At the scattering in proportion to the density of states in r²SCAN level, delafossite RhCuO2 [No. 166] (temperature: 300, doping: 21) shows an n-type Seebeck coefficient S (n = 10²¹ cm⁻³, T = 300 K, τ⁻¹ ∝ DOS) of -36 μV/K and a S (p-type, 10²¹ cm⁻³, 300 K, 1/τ ∝ DOS) of 139 μV/K.